Calculated properties

With GW (G0W0 from r²SCAN), we obtain for α-NaAlO2 [R-3m] a calculated band gap E_g of 8.5 eV.
With r2SCAN meta-GGA, we obtain for calcium ferrate(VI) [I4₁/amd] a calculated band gap E_g of 1.5 eV.